DD-PBE0 gives N on O's site in amorphous In-Zn oxide (In:Zn = 2:1) (at an O site originally bonded to In at 2.10 Å, In at 2.18 Å, In at 2.26 Å, In at 2.26 Å, Fermi level at the conduction band minimum, against ½N2 and ½O2) (remark: a learned potential made the glass; not checked against measurements, and a related check on crystals missed; one site in one model) an energy of formation for charge state +1 of 4.95 eV and an energy of formation for charge state -1 of 4.23 eV.
HSE06 predicts that a peroxide defect formed by hole self-trapping (charge state +2) in amorphous In-Ga-Zn-O (In:Ga:Zn = 1:4:1) (on atoms within a few Å of an O site at the top of the valence band, originally bonded to Ga at 1.84 Å, Zn at 2.04 Å, Ga at 2.18 Å, In at 2.27 Å, Fermi level at the conduction band minimum, against the perfect film) (remark: a learned potential made the glass; not checked against measurements, and a related check on crystals missed; one site in one model; includes a lasting rearrangement of the glass) has an energy of formation for charge state +2 of 3.65 eV.
optB88-vdW//rev-vdW-DF2 predicts that adsorbed CH3CH(CH3)NCHCH on Si-terminated NiSi2(111) (remark: the same calculation in rev-vdW-DF2 missed its lab check) has a formation energy relative to CH4(g), NH3(g) and H2(g) of 3.60 eV.
r2SCAN predicts that O interstitial in an amorphous In-Zn mixed oxide (In:Zn = 1:1 by moles of metal) (at a site where it rests at charge 0 as a peroxide ion, with O bonded to Zn at 1.97 Å, In at 2.33 Å, In at 2.40 Å, and O bonded to In at 2.17 Å, Zn at 2.35 Å, In at 2.38 Å, Fermi level at the conduction band minimum, against ½O2) (remark: a learned potential made the glass; not checked against measurements, and a related check on crystals missed; a single hole may be bound too weakly; one site in one model) has an energy of formation for charge state -1 of 0.39 eV.